Calculations on adsorbed P* on the (111) facet of Cu (No. 225) (unreconstructed, with the B step (close-packed, with a triangular microfacet), on the vicinal (332) surface with terraces 11.7 Å wide, one P per 7.6 Å of step, with P at the step, bonded to 1 Cu of the step's foot, 2 Cu of the step's edge and 2 Cu of the terrace) with PBEsol (remark: converged only to about 0.04 eV) yield a change in the work function from the clean surface's of 0.20 eV.